Simulation summary

| Compound | Symmetry | Case | Theory | Remark | Bader charge of the Nb atom in charge state -2 [e] | Bader charge of the Nb atom in charge state -3 [e] |
|---|---|---|---|---|---|---|
| rhombohedral yttrium oxyfluoride | R-3m | substitutional niobium on the yttrium site | DFT-r2SCAN | this charge state isn't settled | 1.15 | 0.91 |